First-principles data

Within r2SCAN, Cd2SSe (I-42d, No. 122) (temperature: 300) is found to have a lattice thermal conductivity in its best direction at 300 K by the Boltzmann equation in r2SCAN of 8.11 W/(m K), a mean lattice thermal conductivity with one isotope of each element at 300 K by the Boltzmann equation in r2SCAN of 8.08 W/(m K), a share of the heat-carrying phonons' scattering that is by four-phonon collisions at 300 K by the Boltzmann equation in r2SCAN of 36.6 %, a free path beyond which half of the heat is carried at 300 K by the Boltzmann equation in r2SCAN of 245.0 nm, a lattice thermal conductivity along a at 300 K by the Boltzmann equation in r2SCAN of 7.84 W/(m K) and a lattice thermal conductivity along b at 300 K by the Boltzmann equation in r2SCAN of 7.84 W/(m K).
BFeSi(1 3 1) surface (Cmcm, No. 63) was studied in r2SCAN, where its work function equals 4.58 eV.
In3SbTe2 (Immm) was studied in r²SCAN+rVV10, with independent particles, where its film's extinction coefficient k at 193 nm equals 1.92 and its film's refractive index n at 193 nm equals 1.22.
The (10-1) surface of Hg2Zn2TeS3 (C2) was studied in r²SCAN+rVV10, where its surface energy equals 0.47 J/m2.
Within r2SCAN, hP12-B2W (P63/mmc, No. 194) is found to have a formation energy of -0.33 eV/atom.
Ba4Hf3O10 (I4/mmm) was studied in DD-RSH-CAM with spin-orbit coupling, where its calculated excess of the least direct gap over the band gap by DD-RSH-CAM equals 0.12 eV.
Ho5S5Si (C2/m, No. 12) was studied in r2SCAN, where its density equals 6.56 g/cm³, its energy above competing phases equals -5 meV/atom and its states at Fermi level equals 0.18 per eV per atom.
Ir5Mn (P2/m, No. 10) was studied in r²SCAN+rVV10, where its volume equals 14.0 Å³/atom.
ScGa(BO3)2 (R-3) was studied in HSE06, where its calculated least direct gap equals 6.67 eV.
Within r2SCAN, AuCaGa (Pnma, No. 62) is found to have a net magnetic moment of 0.00 μB/atom.
CaIn2O4 (Fd-3m, No. 227) was studied in r2SCAN, where its lattice thermal conductivity along a at 300 K by the Boltzmann equation in r2SCAN equals 14.71 W/(m K), its lattice thermal conductivity along b at 300 K by the Boltzmann equation in r2SCAN equals 14.71 W/(m K), its lattice thermal conductivity along c at 300 K by the Boltzmann equation in r2SCAN equals 14.71 W/(m K), its free path beyond which half of the heat is carried at 300 K by the Boltzmann equation in r2SCAN equals 145.3 nm, its mean lattice thermal conductivity with one isotope of each element at 300 K by the Boltzmann equation in r2SCAN equals 14.77 W/(m K) and its share of the heat-carrying phonons' scattering that is by four-phonon collisions at 300 K by the Boltzmann equation in r2SCAN equals 3.3 %.
CaCoNSi (P4/nmm, No. 129) was studied in r2SCAN, where its resistivity at 300 K of a square wire 8 nm wide in r2SCAN, with any correction for spin-orbit coupling equals 94.7 μΩ cm, its Drude lifetime of the electrons at 300 K in r2SCAN, with any correction for spin-orbit coupling equals 23.4 fs, its phonon-limited resistivity at 77 K by Ziman's formula in r2SCAN, with any correction for spin-orbit coupling equals 5.17 μΩ cm, its plasma energy in r2SCAN, with any correction for spin-orbit coupling equals 1.95 eV, its rise of the phonon-limited resistivity with temperature at 300 K in r2SCAN, with any correction for spin-orbit coupling equals 0.421 % per K and its ratio of the highest to the lowest resistivity by direction in r2SCAN, with any correction for spin-orbit coupling equals 2.86.